Simulation summary

[SevenNet-l3i5+D3(BJ) (machine-learned potential)] KNa3Ta2Nb2O12 (P-4m2): formation energy = -2.57 eV per atom
[PW91] Li2SbNbO6 (Amm2, No. 38) (remark: doubtful: it includes the strain energy of another functional's geometry): formation energy = -1.85 eV per atom
[PET-MAD-S 1.6 (machine-learned potential)] NbTaTiC3 (I4mm, No. 107): formation energy = -0.86 eV per atom
[r2SCAN] SnTiBa2O6 (Fm-3m, No. 225) (remark: doubtful: it includes the strain energy of another functional's geometry): formation energy = -2.95 eV per atom
[PBEsol] PbSnGe6Te8 (Cm, No. 8): formation energy = -0.15 eV per atom
[r2SCAN] ordered LuSe0.25S0.75 (Pm-3m, No. 221): formation energy = -2.00 eV per atom
[r2SCAN] AlInO3 (R32, No. 155) (remark: doubtful: it includes the strain energy of another functional's geometry): formation energy = -2.45 eV per atom
[PBE] Cd2V2O7 (C2/m): formation energy = -1.97 eV per atom
[PET-OMAD-S (machine-learned potential)] ordered Zn0.75Cd0.25Se (P-43m, No. 215): formation energy = -0.64 eV per atom
[PBE] In4AlGa3O12 (R3): formation energy = -1.77 eV per atom
[r2SCAN+rVV10] ReMoS4 (Pm, No. 6), 2D slab, 1-layer-thick film (remark: doubtful: it includes the strain energy of another functional's geometry): formation energy = -0.66 eV per atom
[MACE-MPA-0+D3(BJ) (machine-learned potential)] Mo3S4Te2 (Cm, No. 8), 2D slab, 1-layer-thick film: formation energy = -0.61 eV per atom
[PBEsol] Cu3Ni2 (C2/m, No. 12): formation energy = 0.02 eV per atom
[LDA] cubic spinel In2ZnO4 (remark: doubtful: it includes the strain energy of another functional's geometry): formation energy = -1.82 eV per atom
[PBE+D3(BJ)] CuSe (P4/nmm, No. 129), 2D slab, 1-layer-thick film: formation energy = 0.12 eV per atom
[PW91] ordered Hf0.5Zr0.5C (P4/mmm, No. 123) (remark: doubtful: it includes the strain energy of another functional's geometry): formation energy = -1.03 eV per atom